Computed values

Calculations on the gas-phase reaction SnCl4 → SnCl3 + Cl with PBE0-D3(BJ) yield a ΔH_diss(298 K) of the bond of 341.0 kJ mol⁻¹ and a ΔrS(298 K, 1 bar) of 149 J/(mol K). Calculations on the gas-phase reaction Cu(iPr-fmd)2 → Cu(iPr-fmd) + iPr-fmd (iPr-fmd: N,N'-diisopropylformamidinato) with ωB97M(2)//PBE0-D3(BJ) (remark: not checked against measurements) yield a ΔH_diss(298 K) of the bond of 249.5 kJ mol⁻¹. Calculations on the gas-phase reaction AlMe2(dmp) → AlMe2 + dmp (dmp: 3-dimethylaminopropyl) with ωB97M(2)//PBE0-D3(BJ) (remark: not checked against measurements) yield a ΔH_diss(298 K) of the bond of 439.6 kJ mol⁻¹. With r2SCAN-D4//PBE0-D3(BJ), we obtain for the gas-phase reaction Bi(NCO)3 → Bi(NCO)2 + NCO (remark: not checked against measurements) a ΔH_diss(298 K) of the bond of 287.4 kJ mol⁻¹.